| crystal | symmetry | case | method | result |
|---|---|---|---|---|
| Ga4Pt3RuY2 | P-4m2 | neutral Ru-on-Pt antisite (5-fold site), 40 atoms per supercell, pure elements as reference | PBEsol | ΔEf 1.60 eV |
| Ba2HgAsSb | P21/m | (010) surface, 4.7 Å film | r²SCAN | computed energy gap 1.40 eV |